Calculations on Ba3Ni2O5 (space group Immm) with r²SCAN+U yield a mass density of 6.44 g/cm³ and a ΔE vs. competing phases of 107 meV/atom.

Calculations on Mg₂Ta₂O₅ (magnesium tantalum oxide) (space group P3̄m1) with r²SCAN yield a mass density of 8.42 g/cm³, a ΔE vs. competing phases of 243 meV/atom and a cohesive energy of 6.31 eV/atom.

With r²SCAN+rVV10, we obtain for HfZnP (hafnium zinc phosphide) (space group P3m1) a mass density of 8.82 g/cm³, a ΔE vs. competing phases of 54 meV/atom, a cohesive energy of 4.89 eV/atom and an electronic density of states at the Fermi level N(EF) of 0.27 per eV per atom.

With r²SCAN, we obtain for Tb₃V intermetallic (space group P4/mmm) a mass density of 7.91 g/cm³, a ΔE vs. competing phases of 208 meV/atom and an electronic density of states at the Fermi level N(EF) of 0.84 per eV per atom.